At the HSE06 on r2SCAN geometries level, the recoil ejection of HfCl from the surface of aminated monoclinic HfO2(001), with 3.8 bridging NH2 and 3.8 bridging OH per nm², then modified (NH2 replaced by Cl: 3.8 per nm²) (collective kick of the HfCl unit (shared ligands in) along the surface normal, outward, 5 Hf–O and 1 Cl–Hf bonds to the surface, Hf at −2.26 Å relative to the highest atom, 1.06 nm² cell, 0 K) (remark: not checked against measurements) shows a frozen-geometry removal energy E_rem of neutral HfCl of 19.94 eV.
According to PBEsol on r2SCAN geometries, the recoil ejection of Br from the surface of initially clean Al(111) with 1.2 Br atoms added per nm² (topmost Br, bonded to 1 surface Al atom, initial velocity along the outward normal, 0.83 nm² supercell, T = 0 K) (remark: the same calculation in r2SCAN missed its lab check on differences between elements' cohesive energies) has an unrelaxed removal energy of neutral Br (all atoms fixed) of 3.21 eV.